compound  space group  system  functional  remark  result
zinc-blende Si0.5Ge0.5  F-43m, No. 216  defect pair of P at the Si position and a vacancy on the Si sublattice, chemically ordered alloy, total spin moment of 2 μ_B in the -1 charge state and 1 μ_B in the -2 charge state  HSE  the same atoms are lower as another defect; the spin is unsure  charge-state transition level (2-/1-) referenced to the VBM 0.82 eV; charge-state transition level (2-/1-) under the CBM 0.27 eV
an extra Ni atom in amorphous Si2N2O  -  mean over cells' lowest sites  DD-PBE0 on r2SCAN geometries  not checked against measurements; a learned potential made the glass; the guest binds to a flaw of the glass in some cells; this method may prefer other sites  charge-state transition level (1-/0) referenced to the VBM 3.63 eV
YAG (YAG)  -  Li at the Al position, substitutional on Wyckoff letter d (multiplicity 24), surrounded by 4 oxygen atoms averaging 1.77 Å away  HSE  the host's gap may be too narrow  charge-state transition level (1+/3+) referenced to the VBM 0.66 eV; charge-state transition level (1+/3+) under the CBM 5.63 eV; charge-state transition level (2-/1+) referenced to the VBM 1.62 eV; charge-state transition level (2-/1+) under the CBM 4.66 eV
ordered Ga0.75Al0.25P  P-43m, No. 215  Rh at the Ga position, ordered phase of the alloy  G0W0@r2SCAN + r2SCAN relaxation energies  less sure for a partly filled d or f shell; a charge may not be stable; a lower state may be missing; not converged with the cell's size; not checked against measurements  charge-state transition level (1+/2+) referenced to the VBM 0.18 eV
GeAsSe  Pnna, No. 52  P at an interstitial site  r2SCAN+rVV10 with HSE06 band edges  a lower state may be missing; the guest may have taken a host atom's site  charge-state transition level (1+/2+) referenced to the VBM 0.47 eV; charge-state transition level (1+/2+) under the CBM 1.80 eV
ordered Ga0.875Al0.125As  F-43m, No. 216  Rh at the Al position, ordered phase of the alloy  r2SCAN with HSE06 band edges  spin-orbit coupling matters here, and is left out; less sure for a partly filled d or f shell; a charge may not be stable; a lower state may be missing  charge-state transition level (1+/2+) referenced to the VBM 0.04 eV; charge-state transition level (1+/2+) under the CBM 1.44 eV
an extra Rh atom in amorphous SiO2 of ordinary density, built by bond switching  -  mean over cells' lowest sites  DD-PBE0 on r2SCAN geometries  not checked against measurements; the glass is a bond-switching model  charge-state transition level (2+/3+) referenced to the VBM 0.41 eV; charge-state transition level (1+/2+) referenced to the VBM 3.15 eV; charge-state transition level (0/1+) referenced to the VBM 6.70 eV; charge-state transition level (1-/0) referenced to the VBM 8.01 eV
ordered AlSb0.5As0.5  P-4m2, No. 115  Rh at the Al position, ordered phase of the alloy  G0W0@r2SCAN + r2SCAN+rVV10 relaxation energies  spin-orbit coupling matters here, and is left out; less sure for a partly filled d or f shell; not converged with the cell's size; not checked against measurements  charge-state transition level (0/1+) referenced to the VBM 0.37 eV; charge-state transition level (1-/0) referenced to the VBM 1.26 eV
diamond-cubic Ge  Fd-3m  In on Ge's site next to S on Ge's site, in its lowest form at each charge  DD-r2SCAN  one charge would lose its carrier to a band  charge-state transition level (1-/0) referenced to the VBM 0.70 eV; pressure coefficient of the (0/-1) charge transition level with respect to the valence band edge -8 meV/GPa; pressure coefficient of the (0/-1) transition level relative to the conduction band, as depth below the CBM 56 meV/GPa
α-alumina  -  Au at an interstitial site, most stable geometry for each charge state  DD-r2SCAN  a doubtful state; not checked against measurements  charge-state transition level (1-/1+) referenced to the VBM 7.09 eV; pressure coefficient of the (+1/-1) charge transition level with respect to the valence band edge 8 meV/GPa; pressure coefficient of the (+1/-1) transition level relative to the conduction band, as depth below the CBM 42 meV/GPa
2H-tungsten disulfide  -  Y at the W position  HSE  a charge may not be stable; not checked against measurements  charge-state transition level (3-/2-) referenced to the VBM 1.58 eV; charge-state transition level (3-/2-) under the CBM 0.01 eV
MgO (magnesium oxide)  -  Na at the Mg position  DD-RSH-CAM  the carriers may be the host's own; a charge may not be stable; the host's gap may be too wide; this method missed its lab check  charge-state transition level (0/1+) referenced to the VBM 1.32 eV; charge-state transition level (0/1+) under the CBM 7.20 eV